Computed values

Q: What does evGW@r²SCAN give for BeC₂ (#136)?
A: The calculated smallest direct gap is 3.910 eV.

Q: What does DFT-HSE06 give for CdMg₃ZnS₂Te₃ (#8) (-2.4% biaxial (001) strain at constant perpendicular cell length)?
A: The calculated smallest direct gap is 2.303 eV.

Task: estimate the DFT-r2SCAN result for Ca₂MgAsSb (#36) (at a pressure of 2 GPa).
Answer: calculated smallest direct gap 1.500 eV

Task: estimate the DFT-HSE06 result for Sr₂CuAgP₂ (#187).
Answer: calculated smallest direct gap 1.070 eV and hole mass (harmonic mean over directions) 0.153 m_e

Q: What does HSE06+D3(BJ) give for 4H-SnS2 (P63mc)?
A: The calculated smallest direct gap is 2.410 eV.
In experiments on SnS2 (CdI2 type (C6), P-3m1), the smallest direct gap is 2.88 eV (direct transition, optical absorption).

Task: estimate the DD-r²SCANH result for SnGeSiO₆ (#149).
Answer: calculated smallest direct gap 5.662 eV

Task: estimate the DFT-HSE06 result for CdHgZnS₃ (#8).
Answer: calculated smallest direct gap 1.730 eV

Q: What does r²SCAN0+SOC give for Sr₄CdO₅ (#139)?
A: The calculated smallest direct gap is 4.372 eV.